Simulation summary

SnGeSi<sub>2</sub> (I-42d, no. 122)
functional: DFT (r2SCAN)
Raman shift of the strongest line: 386 cm-1
percent area of the most intense Raman band: 45
Raman efficiency of the strongest peak: 9900 ×10⁻⁹ per cm per sr
Raman efficiency (total): 22000 ×10⁻⁹ per cm per sr
⟨ε<sub>∞</sub>⟩: 14.19

MgGa<sub>2</sub>Se<sub>2</sub>S<sub>2</sub> (R-3m, no. 166), conduction electrons
functional: r²SCAN + SOC
Seebeck coefficient at 900 K and a carrier concentration of 1e+18 cm⁻³: -449 uV/K
Seebeck coefficient at 900 K and a carrier concentration of 1e+19 cm⁻³: -261 uV/K
Seebeck coefficient at 900 K and a carrier concentration of 1e+20 cm⁻³: -144 uV/K

Ca<sub>2</sub>Ag<sub>3</sub>TaO<sub>6</sub> (C2/m, no. 12), hole carriers
functional: HSE06 + SOC
Seebeck coefficient at 600 K and a carrier concentration of 1e+18 cm⁻³: 843 uV/K
Seebeck coefficient at 600 K and a carrier concentration of 1e+19 cm⁻³: 644 uV/K
Seebeck coefficient at 600 K and a carrier concentration of 1e+20 cm⁻³: 446 uV/K
Seebeck coefficient at 600 K and a carrier concentration of 1e+21 cm⁻³: 246 uV/K

cinnabar-type mercury oxide, hole carriers
functional: HSE06 + SOC
Seebeck coefficient at room temperature and a carrier concentration of 1e+18 cm⁻³: 676 uV/K
Seebeck coefficient at room temperature and a carrier concentration of 1e+19 cm⁻³: 479 uV/K
Seebeck coefficient at room temperature and a carrier concentration of 1e+20 cm⁻³: 287 uV/K
Seebeck coefficient at room temperature and a carrier concentration of 1e+21 cm⁻³: 130 uV/K

ErAgSn (P6<sub>3</sub>mc, no. 186)
functional: hybrid DFT (HSE06)
σ<sub>aa</sub>/τ at zero doping and T = 300 K: 120 ×10¹⁸ per Ω m s
σ<sub>aa</sub>/τ at zero doping and T = 600 K: 120 ×10¹⁸ per Ω m s
σ<sub>aa</sub>/τ at zero doping and T = 900 K: 120 ×10¹⁸ per Ω m s
undoped conductivity σ along lattice vector c divided by scattering time τ at room temperature: 43 ×10¹⁸ per Ω m s
undoped conductivity σ along lattice vector c divided by scattering time τ at 600 K: 44 ×10¹⁸ per Ω m s
undoped conductivity σ along lattice vector c divided by scattering time τ at 900 K: 46 ×10¹⁸ per Ω m s

Fe<sub>3</sub>Co<sub>3</sub>Si<sub>2</sub> (R3m, no. 160)
functional: DFT (r2SCAN)
zero-point volume expansion: 0.55 % of volume
mean atomic volume V<sub>at</sub> (T = 300 K): 10.95 Å³/atom
density at room temperature: 7.59 g/cm3
static-lattice bulk modulus: 238 GPa
inverse compressibility at 0 K: 232 GPa
inverse compressibility at room temperature: 228 GPa

TiTa(PO<sub>4</sub>)<sub>3</sub> (R3c, no. 161), hole carriers
functional: HSE06 + SOC
remark: The holes are so heavy that they may hop rather than move in bands, which the calculation assumes
Seebeck coefficient at 600 K and a carrier concentration of 1e+18 cm⁻³: 782 uV/K
Seebeck coefficient at 600 K and a carrier concentration of 1e+19 cm⁻³: 584 uV/K
Seebeck coefficient at 600 K and a carrier concentration of 1e+20 cm⁻³: 385 uV/K
Seebeck coefficient at 600 K and a carrier concentration of 1e+21 cm⁻³: 189 uV/K

BaTeS<sub>3</sub> (Pnma, no. 62), hole carriers
functional: HSE06 + SOC
Seebeck coefficient at 600 K and a carrier concentration of 1e+18 cm⁻³: 706 uV/K
Seebeck coefficient at 600 K and a carrier concentration of 1e+19 cm⁻³: 508 uV/K
Seebeck coefficient at 600 K and a carrier concentration of 1e+20 cm⁻³: 312 uV/K
Seebeck coefficient at 600 K and a carrier concentration of 1e+21 cm⁻³: 131 uV/K